Relaxed structures from a DFT study of the aqueous cleavage of the Zn-O bond of Zn(OH)(H2O)2-OGa(OH)2(H2O) (a cluster model of an oxide of In, Ga, Zn or Sn, such as IGZO or ITO) by H2O2 (keeping its O-O bond); 3 further explicit waters

They can include metastable forms and fragments. Learned potentials proposed many of the starting structures.

An intermediate (1 Ga, 17 H, 12 O and 1 Zn atoms, singlet), relaxed in B3LYP-D4 in a continuum of water:
31
pbc="F F F"
O -1.614 -1.036 -2.019
Ga -2.001 -1.664 -0.3
O -2.94 -3.251 -0.232
O -2.936 -0.341 0.619
O -0.27 -1.797 0.441
Zn 1.072 -0.212 0.295
O 0.996 -0.018 2.487
O 2.655 -1.704 0.423
O 2.76 1.128 0.155
O -1.083 1.349 1.525
O -0.271 1.369 0.312
O -1.787 1.749 -1.881
O 1.347 3.412 0.377
O 0.958 -0.393 -1.84
H -1.937 -1.622 -2.719
H -2.42 -3.984 -0.594
H -3.48 -0.716 1.326
H 2.325 -2.557 0.75
H 1.691 0.565 2.831
H -0.294 -2.135 1.349
H 3.38 -1.464 1.022
H 3.271 1.028 -0.663
H 2.415 2.06 0.154
H -1.825 0.727 1.263
H 0.616 2.716 0.361
H -1.25 1.691 -1.046
H -1.874 0.801 -2.116
H 1.209 3.952 -0.415
H 0.172 0.533 2.466
H 1.105 0.457 -2.284
H 0.011 -0.642 -2.047

An intermediate (1 Ga, 17 H, 12 O and 1 Zn atoms, singlet), relaxed in B3LYP-D4 in a continuum of water:
31
pbc="F F F"
O 0.07 2.193 2.041
Ga -1.236 2.03 0.718
O -0.695 3.017 -0.772
O -2.97 2.457 1.166
O -0.975 0.202 0.32
Zn 0.856 -0.417 -0.556
O -0.026 -1.832 -1.671
O 2.889 -0.9 -1.266
O 1.885 0.604 0.993
O 1.123 -2.228 0.934
O 0.59 -3.386 0.25
O 0.882 1.228 -1.918
O -0.879 -1.399 2.481
O -2.526 -1.047 -1.598
H 0.313 3.113 2.221
H -1.443 3.293 -1.323
H -1.681 -0.163 -0.263
H -3.284 1.926 1.913
H 0.433 -1.986 -2.508
H 3.388 -1.414 -0.61
H 2.871 -1.461 -2.058
H 2.635 1.115 0.652
H 1.285 1.27 1.452
H 0.422 -2.025 1.62
H 0.288 -2.935 -0.618
H 0.304 1.973 -1.57
H 1.766 1.608 -2.036
H -0.586 -0.891 3.252
H -1.017 -0.727 1.761
H -3.074 -1.777 -1.272
H -1.61 -1.442 -1.736

The products' complex (1 Ga, 17 H, 12 O and 1 Zn atoms, singlet), relaxed in B3LYP-D4 in a continuum of water:
31
pbc="F F F"
O 0.892 -1.524 -2.568
Ga -0.267 -2.55 -1.502
O -0.423 -4.309 -2.061
O 0.394 -2.349 0.229
O -1.952 -1.731 -1.611
Zn 0.513 1.194 0.322
O 0.941 1.859 2.333
O 2.046 -0.292 0.338
O -1.2 2.551 0.154
O -2.192 0.087 0.327
O -0.924 -0.12 1.019
O 1.928 2.755 -0.171
O -1.084 0.542 3.528
O 0.368 0.913 -1.779
H 0.721 -1.646 -3.513
H 0.375 -4.819 -1.856
H -0.201 -1.677 0.649
H 1.553 -1.17 0.283
H 1.827 1.616 2.641
H -2.671 -2.374 -1.534
H 2.544 -0.318 1.169
H -1.247 3.054 -0.674
H -1.857 1.817 0.063
H -2.137 -0.576 -0.427
H -0.873 -0.226 4.08
H 1.868 3.038 -1.098
H 1.824 3.565 0.353
H -1.135 0.192 2.581
H 0.303 1.412 2.951
H -0.526 1.097 -2.104
H 0.592 -0.012 -2.121

The products' complex (1 Ga, 17 H, 12 O and 1 Zn atoms, singlet), relaxed in B3LYP-D4 in a continuum of water:
31
pbc="F F F"
O 1.464 -1.747 0.452
Ga 1.288 -0.846 2.08
O 1.112 0.962 1.589
O -0.28 -1.335 2.967
O 2.719 -1.125 3.221
Zn -0.715 0.499 -1.664
O 2.359 1.941 -0.569
O -1.167 1.129 0.243
O 1.167 -0.305 -1.678
O -2.939 -0.276 -3.278
O -1.944 0.795 -3.174
O -1.554 -1.47 -1.296
O 0.183 2.444 -2.098
O -2.319 -1.108 1.305
H 0.96 -2.574 0.442
H 1.162 1.549 2.359
H -0.189 -2.188 3.418
H -3.17 -1.218 1.754
H 1.999 1.623 0.304
H 3.564 -1.059 2.751
H -0.322 1.152 0.783
H 1.823 0.402 -1.499
H 1.261 -0.923 -0.877
H -2.721 -0.685 -4.134
H -0.382 3.185 -1.829
H -2.302 -1.383 -1.926
H -1.941 -1.492 -0.389
H 1 2.509 -1.544
H 3.207 2.372 -0.39
H -1.721 0.442 0.687
H -1.602 -1.269 1.989

The reactants' complex (1 Ga, 17 H, 12 O and 1 Zn atoms, singlet), relaxed in B3LYP-D4 in a continuum of water:
31
pbc="F F F"
O -0.884 -4.064 0.178
Ga -0.463 -2.44 -0.589
O 1.294 -2.245 -1.208
O -1.625 -2.131 -2.014
O -0.492 -0.992 0.614
Zn 0.72 0.722 0.431
O -0.842 1.963 0.162
O 2.378 -0.68 0.668
O 1.034 0.452 -1.718
O -2.446 1.036 -1.618
O -1.586 0.422 -2.606
O 0.795 1.004 2.592
O 2.267 2.288 0.339
O -1.649 2.161 2.65
H -0.37 -4.219 0.984
H -2.398 1.562 2.791
H -2.504 -2.511 -1.866
H 3.223 -0.287 0.399
H -0.542 2.833 -0.136
H -1.393 -0.737 0.859
H 2.184 -1.388 -0.001
H 1.255 -0.503 -1.814
H 0.132 0.536 -2.113
H -1.785 1.401 -0.919
H -1.668 -0.563 -2.394
H 0.869 0.159 3.061
H -0.097 1.368 2.83
H 2.281 2.743 -0.519
H 2.133 2.99 0.996
H 1.636 -3.006 -1.698
H -1.456 2.124 1.659
